formula & symmetry & theory & remark & result & observed \\
\hline
monoclinic B2 Ba1 Eu2 O6 & Cm, no. 8 & r2SCAN meta-GGA & - & largest atomic moment 6.82 μB; magnetisation 1.07 T; size of the spin polarisation at Fermi level 98 %; lead of parallel spins over the best other order 4 meV per magnetic atom & - \\
montroseite VO(OH) & - & r2SCAN+rVV10 & the magnetic order is undecided & largest atomic moment 1.52 μB; magnetisation 0.68 T; size of the spin polarisation at Fermi level 100 %; lead of parallel spins over the best other order 4 meV per magnetic atom & - \\
monoclinic Fe1 Mg1 Mo2 O8 & P2/c, no. 13 & r2SCAN+U & the magnetic order is undecided & largest atomic moment 3.42 μB; magnetisation 0.35 T & - \\
tetragonal Eu1 F4 La2 S2 & I4/mmm, no. 139 & r2SCAN meta-GGA & the magnetic order is undecided & largest atomic moment 6.66 μB; magnetisation 0.49 T; size of the spin polarisation at Fermi level 90 %; lead of parallel spins over the best other order 0.0 meV per magnetic atom & - \\
LiCoAs & P4/nmm & r2SCAN meta-GGA & - & largest atomic moment 0.84 μB; magnetisation 0.00 T; size of the spin polarisation at Fermi level 0.0 %; lead of parallel spins over the best other order -16 meV per magnetic atom & - \\
antiperovskite Mn$_3$PtN & - & DFT (PBE) & - & largest atomic moment 2.73 μB; magnetisation 0.00 T; size of the spin polarisation at Fermi level 0.0 %; lead of parallel spins over the best other order -190 meV per magnetic atom & - \\
monoclinic Fe1 Mn1 O6 Sr1 Y1 & Pc, no. 7 & r2SCAN+U & - & largest atomic moment 3.91 μB; magnetisation 0.00 T; lead of parallel spins over the best other order -5 meV per magnetic atom & - \\
MnThO & P4/nmm & r2SCAN+rVV10 & - & largest atomic moment 4.29 μB; magnetisation 0.00 T; size of the spin polarisation at Fermi level 0.0 %; lead of parallel spins over the best other order -49.9 meV per magnetic atom & - \\
YbNiAl2 & Cmcm & r2SCAN meta-GGA & - & largest atomic moment 0.30 μB; magnetisation 0.05 T; size of the spin polarisation at Fermi level 61 %; lead of parallel spins over the best other order 0.0 meV per magnetic atom & - \\
rhombohedral F6 Ni1 Pt1 & R-3, no. 148 & r2SCAN+U & - & largest atomic moment 1.74 μB; magnetisation 0.24 T; lead of parallel spins over the best other order 1 meV per magnetic atom & saturation moment per atom 0.136 μB (LiSbF6 type, 4.2 K, magnetization vs 1/H) \\
rhombohedral C3 Mn1 N3 Na1 & R-3, no. 148 & r2SCAN meta-GGA & - & largest atomic moment 4.18 μB; magnetisation 0.20 T; lead of parallel spins over the best other order 7 meV per magnetic atom & - \\
monoclinic Cr3 Fe1 H4 O8 & Cm, no. 8 & r2SCAN meta-GGA & - & largest atomic moment 3.78 μB; magnetisation 0.37 T; lead of parallel spins over the best other order -87 meV per magnetic atom & - \\
tetragonal Cu1 O1 & P4$_2$/mmc, no. 131 & r2SCAN meta-GGA & - & largest atomic moment 0.57 μB; magnetisation 0.00 T; lead of parallel spins over the best other order -40 meV per magnetic atom & Cu1 O1 (monoclinic, C2/c): ordered moment 0.6 μB (for Cu) \\
monoclinic Cr2 Na1 O4 & P2$_1$/m, no. 11 & r2SCAN+U & the magnetic order is undecided & largest atomic moment 2.14 μB; magnetisation 0.71 T; size of the spin polarisation at Fermi level 100 %; lead of parallel spins over the best other order 1 meV per magnetic atom & - \\
rhombohedral Ge1 Ir1 Mn2 O6 & R3, no. 146 & r2SCAN+U & - & largest atomic moment 4.06 μB; magnetisation 0.97 T; size of the spin polarisation at Fermi level 100 %; lead of parallel spins over the best other order 28 meV per magnetic atom & - \\
hexagonal Ga1 Pt1 Ti1 & P6$_3$/mmc, no. 194 & r2SCAN+rVV10 & - & largest atomic moment 0.39 μB; magnetisation 0.00 T; size of the spin polarisation at Fermi level 0.0 %; lead of parallel spins over the best other order -8 meV per magnetic atom & - \\